compound; symmetry; system; theory; density of states within about 0.4 eV of the Fermi level [states/eV per atom]
ScNi2P2; P-3m1; neutral antisite Ni on the P sublattice, supercell of 30 atoms; PBEsol; 0.694